Computed values

NbWMo (No. 156) | PW91 | density of states within about 0.2 eV of the Fermi level: 0.502 states/eV per atom | mean Fermi velocity: 7.709 10⁵ m/s